DFT results

Crystal, Space group, Method, Volume per atom [A^3/atom]
Pb₃Sn₂SeTe₄, "R-3m, no. 166", PBEsol, 31.4